Simulation summary

| crystal | symmetry | case | theory | electronic DOS in a window of about ±0.4 eV centered on the Fermi energy [states/eV per atom] |
|---|---|---|---|---|
| Pd7Au6Sn3 | P4/mmm | neutral Au-on-Sn antisite (next to 4 Au and 8 Pd), 32-atom cell | r2SCAN+SOC | 0.320 |